bare NiAl(110), surface Ni atom (bonded to 6 Al and 4 Ni, and to Mg of the adsorbate; 0.1 Å below the adsorbate-free surface's top heavy atom; one of 2 alike) beside adsorbed MgCp2 (with a ligand detached from its metal), coverage 1.08 per nm² by r2SCAN on r2SCAN+rVV10 geometries (remark: partly dissociated, with a bond stretched by over 18%) -> Q_Bader of Ni (ground state) -1.88 e, Bader charge of Ni with the core hole (hole charge included) -1.01 e, initial-state ΔBE(Ni 2p3/2) range across like atoms (max − min) 0.10 eV